When an O vacancy with added 2 H near the interface of SiO2 on Si(001) (model 3) (5.6 Å into the amorphous SiO2 from interface 1) is calculated with HISS (remark: one site in one model; a metastable level in HSE06; the passivant doesn't stay bonded at the defect; includes a wider rearrangement of the stack; its rebonding leaves an atom further out short of a bond; the defect moves or rebonds away from this site; the same calculation in HSE06 missed its lab check), the defect level (+4/+3) above EV of silicon is 0.70 eV.
We ran r2SCAN on a regular Si-Si bond with 2 added H atoms near the Si₄O₅N₂/Si(001) interface (0.1 Å into the amorphous Si4O5N2 from interface 2) (remark: one site in one model; a metastable level in HSE06; the passivant doesn't stay bonded at the defect; the defect moves or rebonds away from this site; includes a wider rearrangement of the stack; the same calculation in HSE06 missed its lab check) and found that its defect level (+2/+1) above EV of silicon is 0.21 eV.
When an O vacancy with added H near the interface of Hf0.5Zr0.5O2/SiO2 on Si(001) (0.1 Å into the amorphous SiO2 from interface 2, the first interface of SiO2 with Hf0.5Zr0.5O2) is calculated with HISS (remark: one site in one model; a metastable level in HSE06; the passivant doesn't stay bonded at the defect; its depth differs with its charge; the same calculation in HSE06 missed its lab check), the defect level (+3/+2) above EV of silicon is 0.82 eV.
When interstitial H near the interface of Si3N4 on Si(111) (0.6 Å into the amorphous Si3N4 from interface 1, bonded to 1 N at charge +1, bonded to 1 Si at charge -1) is calculated with r2SCAN (remark: one site in one model; one charge is only metastable; its rebonding leaves an atom further out short of a bond; the same calculation in HSE06 missed its lab check), the defect level (+1/0) above EV of silicon is 1.15 eV.
When a silicon vacancy near the interface of HfO₂/SiO₂ on the (001) surface of Si (3.0 Å into the Si from interface 1, the upper (001) face of Si against SiO2) is calculated with HSE06 (remark: one site in one model; a nearby site is lower; a lower state of another sort isn't counted; this method missed its lab check), the defect level (+1/0) above EV of silicon is 0.10 eV, the defect level (0/-1) above EV of silicon is 0.62 eV and the defect level (-1/-2) above EV of silicon is 0.95 eV.
We ran TASK on interstitial H near the interface of Al2O3 on Si(001) (0.8 Å into the Si from interface 1, the upper (001) face of Si against Al2O3, bonded to 1 O at charge +1, bonded to 1 Si at charge -1) (remark: one site in one model; one charge is only metastable; its rebonding leaves an atom further out short of a bond; its depth differs with its charge; the same calculation in HSE06 missed its lab check) and found that its defect level (+1/-1) above EV of silicon is 1.11 eV.